Computed values

amorphous InGaZnO4 (cooled at 270 K/ps), O atom (bonded to 1 In and 2 Ga; 3.19 Å from the defect) at an O vacancy (charge 0; the missing O was bonded to 1 In, 1 Ga and 2 Zn; nearest metals In at 1.6 Å, Zn at 1.8 Å, Ga at 2.3 Å, Zn at 2.8 Å and Ga at 3.4 Å) by HSE06 on r²SCAN geometries (remark: such values missed their lab check; a learned potential made the glass) → ¹⁷O QCC (C_Q) 4.85 MHz
amorphous InGaZnO_x (In/Ga/Zn molar ratio 5/1/6), O atom (bonded to 3 In and 1 Zn; 3.76 Å from the defect) at interstitial H (charge -1; as H on metal; nearest metals Zn at 1.7 Å, In at 2.0 Å, In at 2.8 Å, In at 3.0 Å and Zn at 3.1 Å) by DFT (r2SCAN) (remark: such values missed their lab check; a learned potential made the glass; usually not the lowest form at this charge) → ¹⁷O QCC (C_Q) -2.47 MHz, electric-field-gradient (EFG) asymmetry η 0.61
amorphous InGaZnO_x (In/Ga/Zn molar ratio 3/1/2), O atom (bonded to 4 In; 2.66 Å from the defect) at interstitial H (charge -1; as a hydroxyl; nearest metals In at 2.3 Å, In at 2.4 Å, In at 2.4 Å, In at 2.8 Å and In at 2.9 Å) by HSE06 on r²SCAN geometries (remark: such values missed their lab check; a learned potential made the glass; it may ionize in a larger cell; metals trap two of the electrons, and in HSE06 such forms are almost never as stable as charge +1) → ¹⁷O QCC (C_Q) -2.94 MHz
amorphous In-Ga-Zn oxide (In:Ga:Zn = 10:1:1), O atom (bonded to 3 In and 1 Ga; 3.12 Å from the defect) at an O vacancy holding one H (charge -1; as H on metal; the missing O was bonded to 2 In and 1 Ga; nearest metals Ga at 2.0 Å, In at 2.7 Å, In at 3.0 Å, In at 3.1 Å and In at 3.4 Å) by DFT (r2SCAN) (remark: such values missed their lab check; a learned potential made the glass; it may ionize in a larger cell; metals trap two of the electrons, and in HSE06 such forms are almost never as stable as charge +1; includes a lasting rearrangement of the glass) → ¹⁷O QCC (C_Q) 3.67 MHz, electric-field-gradient (EFG) asymmetry η 0.66
amorphous InGaZnO_x (In/Ga/Zn molar ratio 2/1/1), O atom (bonded to 3 In and 1 Zn at 2.02 to 2.52 Å), defect-free, melt-quenched sample 2 by DFT (r2SCAN) (remark: such values missed their lab check; a learned potential made the glass) → ¹⁷O QCC (C_Q) 3.28 MHz, electric-field-gradient (EFG) asymmetry η 0.05
amorphous In-Ga-Zn oxide (In:Ga:Zn = 2:1:2), O atom (bonded to 2 In and 1 Ga at 1.81 to 2.10 Å), defect-free, quenched sample 4 by LAK on r²SCAN geometries (remark: such values missed their lab check; a learned potential made the glass) → ¹⁷O QCC (C_Q) 4.93 MHz
amorphous Ga2O3, O atom (bonded to 3 Ga; 3.86 Å from the defect) at an O vacancy holding two H (charge +2; as one H on metal and a hydroxyl; the missing O was bonded to 3 Ga; nearest metals Ga at 1.8 Å, Ga at 1.9 Å, Ga at 2.2 Å, Ga at 2.8 Å and Ga at 2.9 Å) by LAK on r²SCAN geometries (remark: such values missed their lab check; a learned potential made the glass) → ¹⁷O QCC (C_Q) 4.44 MHz
amorphous In-Zn oxide (In:Zn = 1:2), O atom (bonded to 1 In and 2 Zn; 2.53 Å from the defect) at an O vacancy holding two H (charge 0; as two H on metals; the missing O was bonded to 4 In; nearest metals In at 2.3 Å, In at 2.6 Å, In at 2.6 Å, In at 2.8 Å and Zn at 3.0 Å) by DFT (r2SCAN) (remark: such values missed their lab check; a learned potential made the glass) → ¹⁷O QCC (C_Q) 4.17 MHz, electric-field-gradient (EFG) asymmetry η 0.47
gallium zinc oxide (amorphous, 2 Ga per 1 Zn), O atom (bonded to 2 Ga and 1 Zn; 3.20 Å from the defect) at an O vacancy holding two H (charge +2; as one H on metal and a hydroxyl; the missing O was bonded to 3 Ga; nearest metals Ga at 1.6 Å, Ga at 2.0 Å, Ga at 2.7 Å, Ga at 3.4 Å and Ga at 3.4 Å) by LAK on r²SCAN geometries (remark: such values missed their lab check; a learned potential made the glass; includes a lasting rearrangement of the glass) → ¹⁷O QCC (C_Q) 5.21 MHz
indium zinc oxide (amorphous, 1 In per 5 Zn), O atom (bonded to 1 In and 3 Zn; 3.35 Å from the defect) at interstitial H (charge -1; as a hydroxyl; nearest metals In at 2.3 Å, Zn at 2.4 Å, Zn at 2.5 Å, Zn at 2.5 Å and Zn at 2.6 Å) by DFT (r2SCAN) (remark: such values missed their lab check; a learned potential made the glass; metals trap two of the electrons, and in HSE06 such forms are almost never as stable as charge +1) → ¹⁷O QCC (C_Q) 5.63 MHz, electric-field-gradient (EFG) asymmetry η 0.45
amorphous In-Ga-Zn oxide (In:Ga:Zn = 4:1:1), O atom (bonded to 2 In and 2 Ga; 3.16 Å from the defect) at an O vacancy (charge +2; the missing O was bonded to 2 In and 2 Ga; nearest metals Ga at 2.2 Å, In at 2.3 Å, In at 2.5 Å, Ga at 2.8 Å and Zn at 3.3 Å) by LAK on r²SCAN geometries (remark: such values missed their lab check; a learned potential made the glass; includes a lasting rearrangement of the glass) → ¹⁷O QCC (C_Q) -1.80 MHz
amorphous InGaZnO_x (In/Ga/Zn molar ratio 3/1/1), O atom (bonded to 2 In and 2 Zn; 3.45 Å from the defect) at interstitial H (charge -1; as a hydroxyl; nearest metals Ga at 2.4 Å, Zn at 2.7 Å, Ga at 2.8 Å, Zn at 2.8 Å and Zn at 3.0 Å) by HSE06 on r²SCAN geometries (remark: such values missed their lab check; a learned potential made the glass; it may ionize in a larger cell; metals trap two of the electrons, and in HSE06 such forms are almost never as stable as charge +1; includes a lasting rearrangement of the glass) → ¹⁷O QCC (C_Q) -1.52 MHz
gallium zinc oxide (amorphous, 1 Ga per 2 Zn), O atom (bonded to 1 Ga and 2 Zn; 3.28 Å from the defect) at an O vacancy holding two H (charge 0; as two H on metals; the missing O was bonded to 2 Ga and 1 Zn; nearest metals Ga at 1.8 Å, Zn at 2.0 Å, Zn at 2.5 Å, Zn at 2.6 Å and Zn at 3.5 Å) by LAK on r²SCAN geometries (remark: such values missed their lab check; a learned potential made the glass; includes a lasting rearrangement of the glass) → ¹⁷O QCC (C_Q) -4.01 MHz
indium zinc oxide (amorphous, 1 In per 1 Zn), O atom (bonded to 2 In and 3 Zn; to 2 In and 2 Zn without the defect; 3.15 Å from the defect) at interstitial H (charge -1; as a hydroxyl; nearest metals Zn at 2.3 Å, In at 2.5 Å, In at 2.6 Å, In at 2.8 Å and In at 2.8 Å) by DFT (r2SCAN) (remark: such values missed their lab check; a learned potential made the glass; metals trap two of the electrons, and in HSE06 such forms are almost never as stable as charge +1; includes a lasting rearrangement of the glass) → ¹⁷O QCC (C_Q) -2.56 MHz, electric-field-gradient (EFG) asymmetry η 0.18
amorphous InGaZnO_x (In/Ga/Zn molar ratio 2/2/1), O atom (bonded to 3 In and 1 Zn at 2.01 to 2.26 Å), defect-free, melt-quenched sample 1 by r²SCAN with semicore states (remark: such values missed their lab check; a learned potential made the glass) → ¹⁷O QCC (C_Q) -1.42 MHz
amorphous In-Zn oxide (In:Zn = 1:3), O atom (bonded to 3 In and 2 Zn; to 3 In and 1 Zn without the defect; 3.13 Å from the defect) at an O vacancy (charge +2; the missing O was bonded to 2 In and 2 Zn; nearest metals In at 2.1 Å, Zn at 2.6 Å, Zn at 2.6 Å, In at 2.7 Å and Zn at 3.2 Å) by HSE06 on r²SCAN geometries (remark: such values missed their lab check; a learned potential made the glass; includes a lasting rearrangement of the glass; the sign means little, as η is near 1) → ¹⁷O QCC (C_Q) -3.22 MHz